Calculated properties

* wurtzite magnesium selenide (P63mc), Ge atom occupying a Se lattice site (Ge_Se), 1 in every 24 substituted: MGGAC total magnetic moment per cell 1.993 μB, maximum spin magnetic moment on a single atom 0.627 μB
* HfZrAsP (P-3m1), (11-20) surface, 5.5 Å film: r2SCAN meta-GGA density of states N(E) averaged over approximately EF ± 0.2 eV 0.374 states/eV per atom
* FrKCl2 (11-20) (R-3m), t_film = 9.3 Å: HSE12s+SOC IP 6.57 eV
* Hf3Zr2S8Te2 (P-3m1), neutral Zr-on-Hf antisite (site 2 of 2), 45-atom cell, from the pure elements: OFR2 (remark: doubtful: it includes the strain energy of another functional's geometry) E_form 0.02 eV
* La2BiO2 (I4/mmm), Na atom occupying a La lattice site (Na_La), 1 in every 10 substituted: DFT-LDA substitution energy 4.24 eV
* TiW4 (I4/m), (110) surface, 5.0 Å film: MS-PBEl density of states N(E) averaged over approximately EF ± 0.2 eV 0.918 states/eV per atom
* In2ZrSe3 (P21/m), isolated sheet, 1-layer slab: PET-OMAD-S (machine-learned potential) (remark: doubtful: it includes the strain energy of another functional's geometry) enthalpy of formation -0.77 eV atom⁻¹
* Ga8PAs4Sb3 (Cm), neutral missing Sb atom (v_Sb) (site 3 of 3), cell size N_atoms = 32: r2SCAN meta-GGA average outward breathing displacement of the defect's nearest neighbours -0.161 Å, maximum host-atom displacement Δr_max 0.615 Å
* CdHgTe2 (11-20) (P3m1), t_film = 9.2 Å: HSE06 hybrid DFT calculated minimum direct band gap 1.848 eV
* InGaF6 (R-3): HISS me* 0.52 m0
* Hf3Zr2Se10 (C2/m), isolated sheet, 2 ML: vdW-DF3-opt1 IP 5.72 eV
* La2Pd6B (P-3m1), neutral B interstitial, 27-atom cell, from the pure elements: DFT (PBEsol) E_form 1.36 eV